Calculated properties

## α-quartz SiO2(10-10) with 7.6 vicinal silanols per nm², etch step (*O)3Si(OH) + HF(g) + NH3(g) → (*O)2SiF(OH) + *OH + NH3(g) (HF breaking the Si-O back bond, with NH3 as the proton's relay), simulation box with 1.31 nm² in-plane area
rev-vdW-DF2//r²SCAN+rVV10 results
remark: not checked against measurements; a better way to the gas may need less
energy required to desorb the volatile reaction product: 0.51 eV

## hexagonal aluminium nitride (space group P6₃mc, no. 186), wurtzite, [0001] tension under constant 2 GPa hydrostatic tensile stress, other stress components relaxed, stress and strain relative to the hydrostatic state
r2SCAN results
interatomic distance of the most elongated Al-N neighbor pair at 0% strain in tension: 1.905 angstrom
interatomic distance of the most elongated Al-N neighbor pair at 1% strain in tension: 1.914 angstrom
interatomic distance of the most elongated Al-N neighbor pair at 2.5% strain in tension: 1.930 angstrom
interatomic distance of the most elongated Al-N neighbor pair at 5% strain in tension: 1.961 angstrom
interatomic distance of the most elongated Al-N neighbor pair at 7.5% strain in tension: 2.001 angstrom
interatomic distance of the most elongated Al-N neighbor pair at 10% strain in tension: 2.048 angstrom